Cd2HgZn2Se5 (space group No. 160) by Stillinger-Weber (force field) → elastic constant C44 21.45 GPa, Poisson's ratio (Hill average) 0.300, longitudinal speed of sound in a polycrystal 3.911 km/s, transverse speed of sound in a polycrystal 2.089 km/s, elastic Debye temperature 235.6 K
SrLiIn4Pd2 (space group Immm) by PBEsol → formation energy -0.5 eV/atom
Ti2IrNiCu2Al2 (space group No. 115) by r²SCAN+rVV10 → density of states within about 0.2 eV of the Fermi level 0.608 states/eV per atom
Ti2HfC (space group No. 194) by HSE06 → lowest optical phonon at the zone centre (negative if imaginary) 37.83 cm⁻¹